Computed values

gaseous YCl2(NMe2), name: dichloro(dimethylamido)yttrium | ωB97M-V//ωB97X-D3(BJ) | Y-centred 5s character of the orbital holding the additional electron in the structurally relaxed anion 45 % | Y-centred 4d character of the orbital holding the additional electron in the structurally relaxed anion 28 % | fraction of the relaxed anion's excess-electron orbital outside the occupied free-atom shells 24 % | RMS orbital radius of the additional electron in the relaxed negative ion 2.3 angstrom